Calculated properties

ZrCuAgZn (F-43m) was studied in r2SCAN meta-GGA, where its DOS at E<sub>F</sub> equals 0.37 per eV per atom.
Within r2SCAN meta-GGA, LaNiGa<sub>2</sub> (Cmmm) is found to have a DOS at E<sub>F</sub> of 0.64 per eV per atom.
Ti<sub>2</sub>TaSb (Ama2) was studied in r2SCAN meta-GGA, where its DOS at E<sub>F</sub> equals 0.84 per eV per atom.
Within r²SCAN+rVV10, Ba<sub>4</sub>AgAl (P4/mmm) is found to have a DOS at E<sub>F</sub> of 0.73 per eV per atom.
Ba5In5Si (P-6m2) was studied in r2SCAN meta-GGA, where its DOS at E<sub>F</sub> equals 0.38 per eV per atom.
Sr<sub>5</sub>Tl<sub>3</sub> (I4/mcm) was studied in r2SCAN meta-GGA, where its DOS at E<sub>F</sub> equals 0.61 per eV per atom.
CoRh2Ir9 (P4/mmm) was studied in r2SCAN meta-GGA, where its DOS at E<sub>F</sub> equals 0.95 per eV per atom.
Cr<sub>4</sub>ZnC<sub>2</sub>P (P-6m2) was studied in r2SCAN meta-GGA, where its DOS at E<sub>F</sub> equals 0.61 per eV per atom.
Ba<sub>2</sub>MgIn<sub>3</sub> (Fmmm) was studied in r2SCAN meta-GGA, where its DOS at E<sub>F</sub> equals 0.37 per eV per atom.
Ba<sub>6</sub>Si<sub>2</sub>Sb (Immm) was studied in r2SCAN meta-GGA, where its DOS at E<sub>F</sub> equals 0.33 per eV per atom.
Hf3Co2Rh (Cmmm) was studied in r2SCAN meta-GGA, where its DOS at E<sub>F</sub> equals 0.48 per eV per atom.
Sr<sub>2</sub>ZnIn<sub>8</sub> (P4/mmm) was studied in r2SCAN meta-GGA, where its DOS at E<sub>F</sub> equals 0.45 per eV per atom.
AgCuCo<sub>2</sub>F<sub>8</sub> (Cmmm) was studied in r²SCAN+U, where its DOS at E<sub>F</sub> equals 0.32 per eV per atom.
Within r2SCAN meta-GGA, Pd<sub>2</sub>Pt<sub>3</sub>Sb<sub>2</sub> (C2/m) is found to have a DOS at E<sub>F</sub> of 0.40 per eV per atom.
ScMgRuCu (F-43m) was studied in r2SCAN meta-GGA, where its DOS at E<sub>F</sub> equals 0.25 per eV per atom.
Hf<sub>4</sub>SiC<sub>2</sub>As (P-6m2) was studied in r2SCAN meta-GGA, where its DOS at E<sub>F</sub> equals 0.31 per eV per atom.